Computed values

[DFT-r2SCAN] amorphous phase of In-Ga-Zn-O with 2:3:1 cation stoichiometry, O atom (bonded to 1 In and 2 Ga; 3.96 Å from the defect) at an O vacancy holding one H (charge -1; as H on metal; the missing O was bonded to 1 In, 1 Ga and 2 Zn; nearest metals Zn at 1.8 Å, Zn at 1.9 Å, Ga at 2.1 Å, In at 2.4 Å and In at 3.4 Å) (remark: such values missed their lab check; a learned potential made the glass; metals trap two of the electrons, and in HSE06 such forms are almost never as stable as charge +1): ¹⁷O quadrupolar coupling constant C_Q = 5.51 MHz, electric field gradient asymmetry parameter = 0.20